DFT results

hexagonal Si3BN5 (P-6) by r2SCAN -> formation energy from the elements -1.21 eV per atom
hexagonal Au5La3Si2 (P-6m2) by r2SCAN -> formation energy from the elements -0.84 eV per atom
monoclinic Hf3Te5 (C2/m), spin-unpolarized by r2SCAN+rVV10 -> formation energy from the elements -0.90 eV per atom
trigonal InZn2N (P3) by r2SCAN -> formation energy from the elements 0.01 eV per atom